* In2Se3 (P63mc): r2SCAN meta-GGA electronic part of the relative permittivity at the r²SCAN level 9.96 [measured: In2Se3 (phase not stated): electronic permittivity = 9.53]